Simulation summary

When rock-salt HfN is calculated with GGA-PBE, the density of states within about 0.4 eV of the Fermi level is 0.297 states/eV per atom. When As(S) (next to 3 Mo) in hexagonal titanium molybdenum sulfide (TiMoS₄) [P-6m2] (substituted fraction x = 1/16) is calculated with r²SCAN+D3(BJ), the density of states within about 0.4 eV of the Fermi level is 0.361 states/eV per atom. We ran GGA-PBE on Al(W)⁰ in tetragonal WMoCuAl₅ intermetallic [P4/mmm] (supercell size: 32 atoms) and found that its density of states within about 0.4 eV of the Fermi level is 0.333 states/eV per atom. We ran GGA-PBE on a neutral vanadium antisite on the tungsten site in orthorhombic tungsten titanium vanadium oxide (W₂TiVO₈) [Immm] (supercell size: 36 atoms) (remark: not the ground state) and found that its density of states within about 0.4 eV of the Fermi level is 0.392 states/eV per atom, its spin polarisation near the Fermi level is 39.13 %, its net spin moment of the cell is 9.193 μB and its largest spin moment on one atom is 1.503 μB. When tungsten-site vanadium (site 1 of 2) in orthorhombic tantalum tungsten rhenium selenide (TaW₂ReSe₈) [Pmm2] (substituted fraction x = 1/4) is calculated with PBE+D3(BJ), the density of states within about 0.4 eV of the Fermi level is 0.426 states/eV per atom, the spin polarisation near the Fermi level is 2.42 %, the net spin moment of the cell is 0.278 μB and the largest spin moment on one atom is 0.142 μB. We ran GGA-PBE on Cu substituting for Zn in SrZn2Sb2 [P-3m1] (1 in 12) (remark: doubtful) and found that its density of states within about 0.4 eV of the Fermi level is 0.137 states/eV per atom. When V(Ge)⁰ (9-fold site) in tetragonal strontium scandium hafnium germanide (SrSc₂HfGe₂) [I4mm] (supercell size: 30 atoms) is calculated with GGA-PBE (remark: doubtful: the average over energy may be far from the value at the Fermi level itself, and can even change the other way), the density of states within about 0.4 eV of the Fermi level is 1.012 states/eV per atom. We ran revTPSS on Zn(Si) (next to 2 Mo, 6 Si and 4 Ti) in orthorhombic titanium molybdenum silicide (TiMoSi₂) [Pmm2] (substituted fraction x = 1/16) and found that its density of states within about 0.4 eV of the Fermi level is 0.474 states/eV per atom. When PdSe [P42/m] is calculated with GGA-PBEsol, the density of states within about 0.4 eV of the Fermi level is 0.220 states/eV per atom. When Zn(Al) (11-fold site) in trigonal Cu₂Al₃ intermetallic [P-3m1] (+1.6% (0001) epitaxial strain, dopant fraction 1/27) is calculated with LDA, the density of states within about 0.4 eV of the Fermi level is 0.284 states/eV per atom. When monoclinic tantalum niobium molybdenum silicide (TaNbMoSi₆) [P2] is calculated with r²SCAN, the density of states within about 0.4 eV of the Fermi level is 0.294 states/eV per atom. We ran TPSS on Fe(Ru) in orthorhombic thorium ruthenium boride (ThRu₂B₂) [Fddd] (25% Fe substitution) and found that its density of states within about 0.4 eV of the Fermi level is 0.406 states/eV per atom. We ran GGA-PBE on trigonal Ag₂In₃ intermetallic [P-3m1] and found that its density of states within about 0.4 eV of the Fermi level is 0.345 states/eV per atom. When hexagonal Sc₄InGa intermetallic [P-6m2] is calculated with GGA-PBEsol (remark: doubtful), the density of states within about 0.4 eV of the Fermi level is 1.090 states/eV per atom. We ran r²SCAN on Ta substituting for W (site 1 of 2) in TiW4Ru5 [P4/mmm] (12.5% Ta) and found that its density of states within about 0.4 eV of the Fermi level is 0.837 states/eV per atom. We ran rVV10 on W(Mo) (site 3 of 4) in monoclinic Mo₄Se₃Te₅ [Pm] (substituted fraction x = 1/8) and found that its density of states within about 0.4 eV of the Fermi level is 0.362 states/eV per atom. When tetragonal lutetium nitride (LuN) [I4/mmm] (biaxially strained by -0.8% in the (001) plane) is calculated with r²SCAN, the density of states within about 0.4 eV of the Fermi level is 0.026 states/eV per atom. We ran GGA-PBEsol on In(Ge) in orthorhombic GePt₂Si [Pmc2₁] (substituted fraction x = 1/8) and found that its density of states within about 0.4 eV of the Fermi level is 0.241 states/eV per atom. When Sb substituting for Pb in L12 Pt3Pb [Pm-3m] (1 in 8) is calculated with GGA-PBEsol, the density of states within about 0.4 eV of the Fermi level is 0.367 states/eV per atom. We ran vdW-DF-cx on Nb(V) in monoclinic hafnium vanadium telluride (HfVTe₄) [P2/m] (substituted fraction x = 1/4) and found that its density of states within about 0.4 eV of the Fermi level is 0.566 states/eV per atom, its spin polarisation near the Fermi level is 43.06 %, its net spin moment of the cell is 4.83 μB and its largest spin moment on one atom is 1.634 μB. When monoclinic Fe₂MoNi₂ intermetallic [C2/m] is calculated with LAK (remark: doubtful), the density of states within about 0.4 eV of the Fermi level is 0.781 states/eV per atom, the spin polarisation near the Fermi level is -43.22 % and the largest spin moment on one atom is 2.882 μB. When a neutral H interstitial in Fe [Fm-3m] (27-atom cell) is calculated with GGA-PBEsol, the density of states within about 0.4 eV of the Fermi level is 1.557 states/eV per atom and the spin polarisation near the Fermi level is -0.09 %. We ran r²SCAN on Hg(Al) (site 1 of 4) in monoclinic aluminum hafnium zirconium carbide (Al₄HfZrC₅) [Cm] (substituted fraction x = 1/12) and found that its density of states within about 0.4 eV of the Fermi level is 0.189 states/eV per atom. When V(Ta)⁰ in hexagonal tantalum selenide (TaSe₂) [P6₃/mmc] (supercell size: 24 atoms) is calculated with SCAN, the density of states within about 0.4 eV of the Fermi level is 0.551 states/eV per atom. We ran GGA-PBEsol on V(Al)⁰ (site 3 of 3) in orthorhombic NbWAl₆ intermetallic [Cmmm] (supercell size: 32 atoms) and found that its density of states within about 0.4 eV of the Fermi level is 0.171 states/eV per atom. We ran LDA on I substituting for Se (next to 2 Sn and 1 Zr) in ZrSnSe4 [P2/m] (1 in 16) and found that its density of states within about 0.4 eV of the Fermi level is 0.243 states/eV per atom. When a neutral N interstitial in Zr6CN5 [P2/m] (24-atom cell) is calculated with GGA-PBE, the density of states within about 0.4 eV of the Fermi level is 0.261 states/eV per atom. We ran GGA-PBE on A15 IrTi₃ (remark: doubtful: the average over energy may be far from the value at the Fermi level itself, and can even change the other way) and found that its density of states within about 0.4 eV of the Fermi level is 1.329 states/eV per atom. We ran r²SCAN on MnFeCo2P2 [Pmn21] and found that its density of states within about 0.4 eV of the Fermi level is 0.403 states/eV per atom, its spin polarisation near the Fermi level is -38.87 % and its largest spin moment on one atom is 3.066 μB. We ran r²SCAN on cubic Cd₄S₃Te [Pm-3m] and found that its density of states within about 0.4 eV of the Fermi level is 0.084 states/eV per atom. We ran LDA on CoNi4Si10 [Immm] (remark: doubtful: the average over energy may be far from the value at the Fermi level itself, and can even change the other way) and found that its density of states within about 0.4 eV of the Fermi level is 0.238 states/eV per atom. We ran GGA-PBEsol on Mo(Ti) in rhombohedral titanium niobium hydride (TiNbH₄) [R-3m] (substituted fraction x = 1/4) and found that its density of states within about 0.4 eV of the Fermi level is 0.365 states/eV per atom.